compound  functional  remark  result
amorphous Ge28As21Se51  r2SCAN+rVV10  a learned potential made the glass  ρ 4.47 g cm⁻³
melt-quenched amorphous (Si0.92Zr0.08)O2  r2SCAN+rVV10  a learned potential made the glass  ρ 2.44 g cm⁻³
melt-quenched amorphous Ta-Al-Ba-O (cation ratio Ta:Al:Ba = 59:25:16)  r2SCAN+rVV10  a learned potential made the glass  ρ 6.539 g cm⁻³; Young's modulus of elasticity 87.865 GPa; mean cation coordination number 5.765; mean bond length ⟨d⟩ 2.127 Å; per-atom formation energy -3.146 eV/atom
melt-quenched amorphous Si:H (42 at.% H, mass density 1.776 g cm⁻³)  r2SCAN+rVV10  a learned potential made the glass  harmonic specific heat at 100 K 0.346 J/g·K; harmonic specific heat at 150 K 0.533 J/g·K; harmonic specific heat at 200 K 0.694 J/g·K; harmonic specific heat at 250 K 0.822 J/g·K; harmonic specific heat at room temperature 0.919 J/g·K; harmonic specific heat at 400 K 1.05 J/g·K
melt-quenched amorphous Zr-Ti-Bi-O (cation ratio Zr:Ti:Bi = 65:22:13)  r2SCAN+rVV10  a learned potential made the glass; this method failed its lab check; its conductivities tend to be low  AF thermal conductivity at room temperature 0.961 W/(m·K); thermal diffusivity (300 K) 0.385 mm²/s
melt-quenched amorphous iron-boron-phosphorus (56 at.% Fe, 22 at.% B and 22 at.% P)  r2SCAN meta-GGA  a learned potential made the glass  ρ 6.32 g cm⁻³
melt-quenched amorphous B0.708N0.292:H (28 at.% H, mass density 2.017 g cm⁻³)  r2SCAN+rVV10  a learned potential made the glass  electronic dielectric constant εel 4.98; total static dielectric constant 6.58
melt-quenched amorphous Zn-Al-In-Sn-O (cation ratio Zn:Al:In:Sn = 48:26:19:7)  r2SCAN+rVV10  a learned potential made the glass  ρ 5.275 g cm⁻³; Young's modulus of elasticity 105.156 GPa; mean cation coordination number 4.585; mean bond length ⟨d⟩ 1.978 Å; per-atom formation energy -2.079 eV/atom